First-principles data

formula; case; method; remark; segregation energy from a substitutional site in bulk Mo (negative if bound) [eV]
V at a Σ = 19 (116)[1-10] symmetric tilt GB in body-centred cubic Mo; solute at the Mo site with the most free volume, 1 atom per 0.61 nm²; r²SCAN; this method missed its lab check; 0.40